Calculated properties

| Formula | Space group | System | Theory | Remark | Result |
|---|---|---|---|---|---|
| monoclinic Y2AlTeSeBr3Cl2 | C2 | gap: G0W0, wavelength: 193, period: 100, width: 30, height: 150 | Meep, on r2SCAN with the gap of G0W0 from r2SCAN | - | polarization extinction ratio (PER) of the wire grid at 193 nm 18.7 dB; WGP transmission T (λ = 193 nm) 33 % |
| rhombohedral Ba4CaTiNb2O12 | R-3m | - | Meep, on r2SCAN with the gap of HSE06 | - | polarization extinction ratio (PER) of the wire grid at 193 nm 48.3 dB; WGP transmission T (λ = 193 nm) 28 % |
| SrCa6Pd3O12 | C2 | gap: own, wavelength: 193, period: 100, width: 30, height: 150 | Meep, on r2SCAN | - | polarization extinction ratio (PER) of the wire grid at 193 nm 9.7 dB; WGP transmission T (λ = 193 nm) 33 % |
| trigonal CaY4ReIr2AlH24 | P3m1 | - | Meep, on r2SCAN with the gap of HSE06 | - | polarization extinction ratio (PER) of the wire grid at 193 nm 38.8 dB; WGP transmission T (λ = 193 nm) 26 % |
| orthorhombic Tl2AgBrCl2 | Cmmm | - | Meep, on r2SCAN with the gap of HSE06 | - | polarization extinction ratio (PER) of the wire grid at 193 nm 30.5 dB; WGP transmission T (λ = 193 nm) 28 % |
| orthorhombic CoRuSiP | Pmn21 | - | Meep, on r2SCAN | - | polarization extinction ratio (PER) of the wire grid at 193 nm 28.0 dB; WGP transmission T (λ = 193 nm) 31 % |
| monoclinic Mg3GaN3 | P2/m | gap: HSE06, wavelength: 193, period: 100, width: 30, height: 150 | Meep, on r2SCAN with the gap of HSE06 | - | polarization extinction ratio (PER) of the wire grid at 193 nm 38.2 dB; WGP transmission T (λ = 193 nm) 25 % |
| cubic YMgAu2 | Fm-3m | - | Meep, on r2SCAN | - | polarization extinction ratio (PER) of the wire grid at 193 nm 18.0 dB; WGP transmission T (λ = 193 nm) 27 % |
| Cd2ZnBr6 | P-31m | - | Meep, on r2SCAN with the gap of HSE06 | - | polarization extinction ratio (PER) of the wire grid at 193 nm 35.1 dB; WGP transmission T (λ = 193 nm) 24 % |
| Hg3TaW2S6 | Amm2 | gap: HSE06, wavelength: 193, period: 100, width: 30, height: 150 | Meep, on r2SCAN+rVV10 | - | polarization extinction ratio (PER) of the wire grid at 193 nm 25.6 dB; WGP transmission T (λ = 193 nm) 29 % |
| rhombohedral AsP | R3m | - | Meep, on r2SCAN | - | polarization extinction ratio (PER) of the wire grid at 193 nm 17.5 dB; WGP transmission T (λ = 193 nm) 37 % |
| trigonal MgZrTe2IBr | P3m1 | - | Meep, on r2SCAN+rVV10 | - | polarization extinction ratio (PER) of the wire grid at 193 nm 37.8 dB; WGP transmission T (λ = 193 nm) 27 % |
| M-type LuTaO4 | C2/c | - | Meep, on r2SCAN with the gap of HSE06 | - | polarization extinction ratio (PER) of the wire grid at 193 nm 10.0 dB; WGP transmission T (λ = 193 nm) 26 % |
| rhombohedral K4Dy3BiSe8 | R-3m | gap: HSE06, wavelength: 193, period: 100, width: 30, height: 150 | an index that was given by hand | with an index that was given by hand | polarization extinction ratio (PER) of the wire grid at 193 nm 62.9 dB; WGP transmission T (λ = 193 nm) 28 %; index of refraction of the film at 193 nm 2.21; film k at 193 nm 1.18 |
| GaNbO4 | P2/c | gap: HSE06, wavelength: 193, period: 100, width: 30, height: 150 | an index that was given by hand | with an index that was given by hand | polarization extinction ratio (PER) of the wire grid at 193 nm 56.4 dB; WGP transmission T (λ = 193 nm) 28 %; index of refraction of the film at 193 nm 2.21; film k at 193 nm 1.19 |
| rhombohedral CuRu3O12 | R3c | - | Meep, on r2SCAN+U with the gap of HSE06 | - | polarization extinction ratio (PER) of the wire grid at 193 nm 13.2 dB; WGP transmission T (λ = 193 nm) 27 % |